First-principles data

## monoclinic Zr3CoGa3 intermetallic (space group C2/m, no. 12)
r2SCAN results
elastic constant (C11): 242 GPa
elastic constant (C12): 85.3 GPa
elastic constant (C13): 51.0 GPa
elastic constant (C22): 170 GPa
elastic constant (C23): 94.6 GPa
elastic constant (C33): 230 GPa